Q: What does PBE0-D3(BJ)/SMD//B3LYP-D4 give for Si-O bond scission in SiF₃-OTi(OH)₃ (Ti silicate cluster model) by aqueous F⁻ (3 further explicit waters, etchant at 1 mol/L, associative path) (remark: this method missed its lab check; the metal has fewer neighbors than in many solids, so may react far more easily than its film; the metal may hold too few waters; forms with a further bridge, which can be much lower, were left out)?
A: The Gibbs energy barrier at 25 °C (largest rise from the reactants or any minimum reached first) is 65.9 kJ/mol and the log10 of the Eyring rate per bond in s⁻¹ (25 °C, 1 mol/L of etchant) is 1.3.

Q: What does ωB97M-V/SMD//B3LYP-D4 give for the splitting of the silicon–nitrogen bond of SiF₂-NH in the SiF₂NH(SiH₂NH) ring, a molecular model of silicon nitride, on reaction with H₃PO₄ in water (3 further explicit waters, etchant at 1 mol/L, associative path) (remark: this method missed its lab check; ωB97M-V's Si-N barriers are far below those from measured etch rates)?
A: The Gibbs energy barrier at 25 °C (largest rise from the reactants or any minimum reached first) is 37.7 kJ/mol and the log10 of the Eyring rate per bond in s⁻¹ (25 °C, 1 mol/L of etchant) is 6.2.

Task: estimate the ωB97M-V/C-PCM//B3LYP-D4 result for the cleavage of the Si–Br bond in Si(SiH₃)₃–Br (a cluster model of halogen-etched silicon) by HF in aqueous solution (6 further explicit waters, etchant at 1 mol/L, associative path) (remark: this method missed its lab check; rough, as its top isn't a saddle).
Answer: Gibbs energy barrier at 25 °C (largest rise from the reactants or any minimum reached first) 46.6 kJ/mol and log10 of the Eyring rate per bond in s⁻¹ (25 °C, 1 mol/L of etchant) 4.6

Task: estimate the LC-ωPBE-D3(BJ)/SMD//B3LYP-D4 result for the aqueous cleavage of the Si-N bond of Si(OSi(OH)3)(OH)2-NHSiH3 (a cluster model of nitride with silica on it) by HF2⁻ with NH4⁺ (3 further explicit waters, etchant at 1 mol/L, its parts already together, associative path) (remark: this method missed its lab check; ωB97M-V's Si-N barriers are far below those from measured etch rates).
Answer: Gibbs energy barrier at 25 °C (largest rise from the reactants or any minimum reached first) 44.1 kJ/mol and log10 of the Eyring rate per bond in s⁻¹ (25 °C, 1 mol/L of preassociated etchant) 5.1

Q: What does r²SCAN-D4/SMD//B3LYP-D4 give for hydrolysis of B-N in B(NH₂)₂-NHB(NH₂)₂ (boron nitride cluster model) by H2O, H₃PO₄-assisted, in aqueous solution (3 further explicit waters, etchant at 1 mol/L, associative path) (remark: this method missed its lab check; probably overstates the barrier, as another protonated group would leave first)?
A: The Gibbs energy barrier at 25 °C (largest rise from the reactants or any minimum reached first) is 60.1 kJ/mol and the log10 of the Eyring rate per bond in s⁻¹ (25 °C, 1 mol/L of etchant) is 2.3.

Q: What does LC-ωPBE-D3(BJ)/SMD//B3LYP-D4 give for the SiHF-Si bond along an edge of a ten-atom silicon cage with H caps, as on Si(100), under aqueous H₂O₂/HF oxidation (3 further explicit waters, etchant at 1 mol/L, its parts already together, multistep oxidation) (remark: this method missed its lab check)?
A: The Gibbs energy barrier at 25 °C (largest rise from the reactants or any minimum reached first) is 84.1 kJ/mol and the log10 of the Eyring rate per bond in s⁻¹ (25 °C, 1 mol/L of preassociated etchant) is -1.9.

Task: estimate the ωB97M-V/SMD//B3LYP-D4 result for oxalic acid cleavage of the Mo-O bond in MoO₂(OH)-OMoO₂OH, a cluster model of MoO₃, in aqueous solution (3 further explicit waters, etchant at 1 mol/L, a path on which the metal first binds the new group) (remark: this method missed its lab check; rough, as its top isn't a saddle; the metal has fewer neighbors than in many solids, so may react far more easily than its film; the metal may hold too few waters; ωB97M-V's barriers on metals are below measured ones; forms with a further bridge, which can be much lower, were left out).
Answer: Gibbs energy barrier at 25 °C (largest rise from the reactants or any minimum reached first) 33.8 kJ/mol and log10 of the Eyring rate per bond in s⁻¹ (25 °C, 1 mol/L of etchant) 6.9

Q: What does PBE0-D3(BJ)/SMD//B3LYP-D4 give for the aqueous cleavage of the Si-O bond of Si(OH)3-OSi(OH)3 (a cluster model of SiO2) by H3PO4 (6 further explicit waters, etchant at 1 mol/L, associative path) (remark: this method missed its lab check)?
A: The Gibbs energy barrier at 25 °C (largest rise from the reactants or any minimum reached first) is 66.0 kJ/mol and the log10 of the Eyring rate per bond in s⁻¹ (25 °C, 1 mol/L of etchant) is 1.2.

Task: estimate the PBE0-D3(BJ)/SMD//B3LYP-D4 result for neutral Si–N hydrolysis of Si(NH₂)₂(OH)-NHSiH₃ (Si3N4 cluster model) in water (1 further explicit water, in pure water, associative path) (remark: this method missed its lab check; ωB97M-V's Si-N barriers are far below those from measured etch rates).
Answer: Gibbs energy barrier at 25 °C (largest rise from the reactants or any minimum reached first) 66.8 kJ/mol and log10 of the Eyring rate per bond in s⁻¹ (25 °C, in pure water) 1.1

Q: What does r²SCAN-D4/SMD//B3LYP-D4 give for the aqueous cleavage of the Si-O bond of Si(CH3)2-O in the ring Si(CH3)2O(SiH2O)3 (a cluster model of a low-k organosilicate) by HF with H3O⁺ (3 further explicit waters, etchant at 1 mol/L, its parts already together, direct path with no adduct) (remark: this method missed its lab check)?
A: The Gibbs energy barrier at 25 °C (largest rise from the reactants or any minimum reached first) is 88.3 kJ/mol and the log10 of the Eyring rate per bond in s⁻¹ (25 °C, 1 mol/L of preassociated etchant) is -2.7.

Q: What does PBE0-D3(BJ)/SMD//B3LYP-D4 give for HCl-induced splitting of YCl₂(H₂O)-OY(OH)₂(H₂O) (Y₂O₃ model cluster) at its Y–O bond under aqueous conditions (3 further explicit waters, etchant at 1 mol/L, its parts already together, a path on which the metal first binds the new group) (remark: this method missed its lab check; the metal has fewer neighbors than in many solids, so may react far more easily than its film; the metal may hold too few waters; ωB97M-V's barriers on metals are below measured ones; forms with a further bridge, which can be much lower, were left out)?
A: The Gibbs energy barrier at 25 °C (largest rise from the reactants or any minimum reached first) is 47.2 kJ/mol and the log10 of the Eyring rate per bond in s⁻¹ (25 °C, 1 mol/L of preassociated etchant) is 4.5.

Task: estimate the r²SCAN-D4/SMD//B3LYP-D4 result for the aqueous cleavage of the Ge-Si bond of Ge(SiH3)3-SiH3 (a cluster model of SiGe) by HF with H3O⁺ (3 further explicit waters, etchant at 1 mol/L, its parts already together, direct path with no adduct) (remark: this method missed its lab check; a lower path may exist; ωB97M-V's barriers for Ge and SiGe are far above those from measured etch rates).
Answer: Gibbs energy barrier at 25 °C (largest rise from the reactants or any minimum reached first) 194.0 kJ/mol and log10 of the Eyring rate per bond in s⁻¹ (25 °C, 1 mol/L of preassociated etchant) -21.2

Q: What does ωB97M-V/SMD//B3LYP-D4 give for HF-induced splitting of TaO(OH)₂-OTaO(OH)₂ (Ta₂O₅ model cluster) at its Ta–O bond under aqueous conditions (6 further explicit waters, etchant at 1 mol/L, a path on which the metal first binds the new group) (remark: this method missed its lab check; the metal has fewer neighbors than in many solids, so may react far more easily than its film; the metal may hold too few waters; ωB97M-V's barriers on metals are below measured ones; forms with a further bridge, which can be much lower, were left out)?
A: The Gibbs energy barrier at 25 °C (largest rise from the reactants or any minimum reached first) is 62.6 kJ/mol and the log10 of the Eyring rate per bond in s⁻¹ (25 °C, 1 mol/L of etchant) is 1.8.

Q: What does PBE0-D3(BJ)/SMD//B3LYP-D4 give for the F⁻-mediated oxidation of the Ge-H linkage of cluster Ge(SiH₃)₃-H (SiGe model) by H₂O₂ in H2O (3 further explicit waters, etchant at 1 mol/L, its parts already together, one-step oxidation) (remark: this method missed its lab check; B3LYP-D4 and ωB97M-V disagree, so the saddle may be misplaced; ωB97M-V's barriers for Ge and SiGe are far above those from measured etch rates)?
A: The Gibbs energy barrier at 25 °C (largest rise from the reactants or any minimum reached first) is 125.4 kJ/mol and the log10 of the Eyring rate per bond in s⁻¹ (25 °C, 1 mol/L of preassociated etchant) is -9.2.

Q: What does ωB97M-V/SMD//B3LYP-D4 give for the oxidative attack of aqueous HO₂⁻ on the Ga–As bond of the Ga(OH)₂(H₂O)–AsH₂ cluster model of GaAs (3 further explicit waters, etchant at 1 mol/L, multistep oxidation) (remark: this method missed its lab check; probably too high, as this functional overestimates saddles with a long O-O bond; the metal has fewer neighbors than in many solids, so may react far more easily than its film; the metal may hold too few waters; ωB97M-V's barriers on metals are below measured ones)?
A: The Gibbs energy barrier at 25 °C (largest rise from the reactants or any minimum reached first, even off the path) is 103.0 kJ/mol.

Q: What does ωB97M-V/SMD//B3LYP-D4 give for HCl-induced rupture of the Zn–O bond of Zn(OH)(H₂O)₂–OZn(OH)(H₂O)₂ in aqueous medium (cluster representing an oxide of In, Ga, Zn or Sn, like IGZO or ITO) (3 further explicit waters, etchant at 1 mol/L, its parts already together, a path on which the metal first binds the new group) (remark: this method missed its lab check; the metal has fewer neighbors than in many solids, so may react far more easily than its film; the metal may hold too few waters; ωB97M-V's barriers on metals are below measured ones; forms with a further bridge, which can be much lower, were left out)?
A: The Gibbs energy barrier at 25 °C (largest rise from the reactants or any minimum reached first) is 42.2 kJ/mol and the log10 of the Eyring rate per bond in s⁻¹ (25 °C, 1 mol/L of preassociated etchant) is 5.4.